Crystal & Space group & Method & Shear modulus (VRH average) [GPa] & Hill Young's modulus E$_H$ [GPa] & C$_{11}$ [GPa] & C$_{12}$ [GPa] & C$_{13}$ [GPa] & C$_{33}$ [GPa] \\
\hline
Ni$_3$Zr$_3$Ge$_2$Si & P$\bar{6}$2m & PBEsol & 82.25 & 212.2 & 245.4 & 123.3 & 128.2 & 270.3 \\